First-principles data

PBEsol+DMFT gives Ag2Mo [Cmcm] a largest long-lived d-shell local moment in the paramagnetic state of 0.420 μ_B, a largest instantaneous d-shell moment m_inst of 1.918 μ_B and a quasiparticle mass enhancement of 1.301.